Task: estimate the HSE06 result for H interstitial near the SiO2–Si(110) interface (interface 2, 0.1 Å deep in Si, 2 bonded Si neighbours when charged +1, 1 when charged -1) (remark: one site in one model; a metastable level; its depth differs with its charge; this method missed its lab check).
Answer: +1/0 trap level above the silicon valence band edge 0.95 eV, separation of the Si conduction-band bottom from the +1/0 charge-state transition level, E_CBM − ε 0.18 eV, defect level (+1/0) above EV of a-SiO2 4.55 eV and energy from the +1/0 transition level up to the amorphous SiO2 CBM 2.92 eV

Task: estimate the HSE06-D3(BJ)//r²SCAN+rVV10 result for the reaction SiCl2(g) + CH3* → CH2(SiHCl2)* (insertion in a surface bond) at a surface Si atom on otherwise H-covered 4H-SiC(0001) (a neighbouring Si bears H, 0.98 nm² cell) (remark: not checked against measurements).
Answer: activation energy from the adsorbed state 2.12 eV, ΔETS with reactants at infinite separation as reference 1.56 eV, Ea,rev 3.29 eV and overall reaction barrier, maximum energy rise from any state to a subsequent state 2.12 eV

Q: What does r2SCAN give for P-3m1 Pt2Al3(01-12) with a flat, clean surface (surface unit cell of area 151 Å²) (remark: not checked against measurements)?
A: The share of surface-reflected electrons that conserve k∥ is 1 and the fraction of electrons undergoing interband reflection is 0.44.

Task: estimate the PBEsol + Boltzmann transport with a constant relaxation time result for full-Heusler SnNbNi2 (r2SCAN-optimized geometry) (remark: the same calculation in r2SCAN missed its lab check on Hall coefficients for a constant mean free path; the lattice has imaginary phonons at 295 K in one or more functionals).
Answer: ordinary Hall coefficient for ωcτ ≪ 1 at 295 K (RH < 0 for electrons) -3.04 ×10⁻¹⁰ m³/C

Task: estimate the rev-vdW-DF2//r²SCAN+rVV10 result for the reaction Hf(NMe2)4 → HfC8H24N4(H)* (in which the surface's O-H bond parts, with what it took from the surface in brackets; Hf(NMe2)4 = tetrakis(dimethylamido)hafnium) at a full inhibitor layer of butylphosphonic acid (bound by BuPO3H2 + OH* → PC4H10O3* + H2O; 3.3 per nm²), less one molecule per cell, on amorphous HfO2 with 6.7 OH per nm² (1.19 nm² cell) (remark: not checked against measurements; one patch of a glass that a learned potential made).
Answer: energy of the adsorbed products relative to the separated reactants -1.49 eV

Q: What does ωB97M-V//ωB97X-D3(BJ) give for the gas-phase dissociation RuEt⁻ → Ru + C2H5⁻ (remark: not checked against measurements; spin-contaminated; an atom's spin-orbit lowering may be too small)?
A: The D(0 K) is 3.07 eV.

Q: What does optB88-vdW//rev-vdW-DF2 give for the bond-breaking step that turns adsorbed AlH2Cl into adsorbed AlH2 plus chlorine adatom on Al/Ir-terminated IrAl(110) (remark: this method puts whole depositions too far uphill; a bond is so stretched that an adsorbate may be little more than its pieces)?
A: The reaction energy at infinite separation of the adsorbed species is 0.79 eV.

Q: What does PBEsol + Landauer transport give for the asymmetric (-7 -1 2)/(-5 3 2) GB with 61° misorientation in MnP-type RhSi (remark: the same calculation in r2SCAN missed its lab check on pure metals' clean boundaries; a lower structure may exist; sensitive to the cell, as the crystal has few channels)?
A: The specific resistance (resistance × area) is 9.51 fΩ m², the electron reflection coefficient R (mean), (-7 -1 2) side incidence is 60.4 %, the electron reflection coefficient R (mean), (-5 3 2) side incidence is 74.0 % and the ballistic Landauer conductance per unit area is 0.07062 ×10¹⁵ S/m².

Q: What does HSE06 ΔSCF on r²SCAN+rVV10 geometries give for an O atom (in C6H15O3Si; bonded to C and Si; one of 2 alike) of the adsorbed product of the step O-H* + Si(OEt)4 → O-Si(OEt)3* + EtOH on amorphous SiO2 with 4.1 OH per nm² (coverage 0.69 per nm²) (remark: its lab check passed, but had no case like this; one small patch, and a learned potential made the glass; the surface is metastable, as it has a lower form; the product may have lower forms)?
A: The O 1s core-electron binding energy (CEBE) from the adsorbate-free substrate's vacuum level on a scale anchored to one measured line is 537.74 eV and the O 1s BE shift from the substrate signal is -0.43 eV.

Task: estimate the B2GP-PLYP-D3(BJ)//ωB97X-D3(BJ) result for the gas-phase dissociative electron attachment e⁻ + MoO2(OMe) → MoO2 + OCH3⁻ (remark: not checked against measurements).
Answer: thermochemical onset at 0 K 3.04 eV

Task: estimate the r2SCAN result for Lu-doped m-ZrO2 (P21/c), 18.8 cat% Lu, with 4.69% compensating O vacancies (unstressed, disorder represented by a single Zr26Lu6O61 quasirandom cell) (remark: the monoclinic phase is strongly distorted).
Answer: mean static k value at fixed strain 19.7, smallest principal component of the clamped static dielectric tensor 17.5, middle eigenvalue of the static dielectric tensor at fixed strain 20.3 and highest principal component of the static clamped-strain permittivity 21.4

Q: What does LAK on r²SCAN geometries give for an O atom (bonded to 1 In and 2 Ga; 3.67 Å from the defect) at an O vacancy (charge 0; the missing O was bonded to 1 Ga and 2 Zn; nearest metals Ga at 1.5 Å, Zn at 1.7 Å, Zn at 1.9 Å, Ga at 2.7 Å and Ga at 2.7 Å) in non-crystalline InGaZnO4 formed by cooling at 270 kelvin per picosecond (remark: such values missed their lab check; a learned potential made the glass; includes a lasting rearrangement of the glass)?
A: The ¹⁷O quadrupolar coupling constant C_Q is 5.43 MHz.

Q: What does r²SCAN+SOC + Boltzmann transport with a constant mean free path give for magnesium plumbide (Mg2Pb) (Pnma) (r2SCAN cell and atomic positions, with c > a > b) (remark: the same calculation in r2SCAN missed its lab check)?
A: The Hall carrier density at 295 K from the absolute value of the average Hall coefficient is 0.837 ×10²² cm⁻³ and the carrier Hall mobility normalised to a mean free path of 1 nm at 295 K is 2.41 cm²/(V s).

Q: What does LDA on r²SCAN+rVV10 geometries give for a wurtzite GaN(0001) film sandwiched between two W(110) electrodes under short-circuit boundary conditions (8 cation planes thick, bcc W strained to fit the film, single domain) (remark: the same calculation in HSE06 missed its lab check; an interface reacted; a band edge is near the Fermi level in r2SCAN+rVV10, so carriers may spill into the film; in GaN, electron barriers came out too high and hole barriers too low)?
A: The n-type SBH (polarization away from the interface) is 0.13 eV, the electron Schottky barrier height with polarization pointing toward the interface is 1.08 eV, the Schottky barrier for holes ΦBp (P away from the contact) is 1.82 eV and the hole Schottky barrier height with polarization pointing toward the interface is 0.87 eV.

Task: estimate the HSE06 result for the divacancy (v_Ge–v_Ge) in diamond-cubic germanium (Fd-3m) (at the measured lattice, charge -2, spin 1, about C2h symmetry, nucleus: Ge with 3 Ge at 2.49 to 2.51 Å, 3.35 Å from the atom with the most spin, mean of 2 alike) (remark: the ground state is unsure; probably depends on the cell's size; the isotropic part lacks core polarization).
Answer: ⁷³Ge A-tensor principal component with the smallest absolute value -61.6 MHz, intermediate-magnitude principal value of the ⁷³Ge hyperfine tensor -61.9 MHz and germanium-73 hyperfine interaction along the principal axis of strongest coupling -67.8 MHz

Task: estimate the PBEsol result for H migration by the interstitial mechanism in beta-Ga2O3 (C2/m) (path: the lowest for long-range travel along one line, charge +1) (remark: not checked against measurements).
Answer: lowest principal component of the activation elastic dipole tensor, transition state minus the orientation average of the ground state (positive if the crystal expands) -7.2 eV, middle principal value of the elastic dipole difference between the transition state and the orientational average of the ground state, positive for expansion -1.8 eV and max. principal value of the migration dipole tensor, transition state minus orientational average of the ground state (> 0 for expansion) 1.0 eV

Task: estimate the PBE0-D3(BJ)//ωB97X-D3(BJ) result for gaseous CF3OCH3 (name: methyl trifluoromethyl ether).
Answer: IP_vert 12.04 eV and adiabatic IE 11.18 eV

Task: estimate the LAK result for InCu2Lu2 (P4/mbm) (r2SCAN-optimized geometry).
Answer: mean Fermi velocity vF 5.35 ×10⁵ m/s

Task: estimate the r2SCAN result for an extra Cu atom in fluorosilicate glass (SiOF) with 7% F (charge -1, Fermi level at mid-gap, mean over cells' lowest sites) (remark: not checked against measurements; the glass is a bond-switching model).
Answer: solution energy with bulk copper as the reference state 4.68 eV and solution energy (atomic Cu reference) 0.79 eV

Task: estimate the CCSD(T) with measured sublimation enthalpies and rev-vdW-DF2's formation energy of the solid result for RhAl(s) growth from Rh(CH2CHCH2)3 and Al(CH3)3 vapors with 2 CH3CHCH2 and 3 C2H4 as gaseous by-products per formula unit.
Answer: enthalpy of reaction at 298 K -2.08 eV

Q: What does ωB97X-D3(BJ) give for gaseous MnO(OH)2⁺ (triplet, cation of: dihydroxooxomanganese) (remark: a ground state's spin is unsure)?
A: The zero-point energy is 0.786 eV, the lowest harmonic vibrational wavenumber is 69 cm^-1 and the largest harmonic wavenumber is 3757 cm^-1.

Task: estimate the r2SCAN result for a Cu substitutional on Zn (Cu_Zn) in wurtzite zinc(II) oxide (P6_3mc) (most favourable atomic arrangement for each defect charge) (remark: not checked against measurements).
Answer: relaxation volume in charge state 0 -0.3 Å^3, slope of the defect formation energy versus biaxial strain in the (001) plane (tensile positive) for charge state 0 -19 meV/% and formation energy change per unit tensile strain under [100] uniaxial stress, defect charge 0 -5 meV/%

Q: What does ωB97X-D3(BJ) give for gaseous CuH(hfac) (name: (hexafluoroacetylacetonato)hydridocopper)?
A: The Hirshfeld charge on Cu is 0.56 e, the Hirshfeld (stockholder) charge of the terminal H directly attached to the central Cu is -0.17 e, the Hirshfeld charge on the hexafluoroacetylacetonato ligand is -0.39 e, the Hirshfeld Nα − Nβ for the Cu atom is 0.73, the Hirshfeld spin density on the terminal H of the central Cu atom is 0.17 and the Hirshfeld spin population on the hexafluoroacetylacetonato ligand is 0.10.

Q: What does rev-vdW-DF2 on r²SCAN+rVV10 geometries give for one N2 molecule in organosilicate glass (SiCOH) with CH2 as a quarter of its bridges (modelled as Si32C16O48H32) (at one cell's lowest site, centred 2.8 Å from the nearest atom of the undisturbed glass, closest contact N to H 2.88 Å) (remark: not checked against measurements; the glass is a bond-switching model)?
A: The binding energy of the dissolved species in the host (free gas as zero, negative if bound) is -0.24 eV.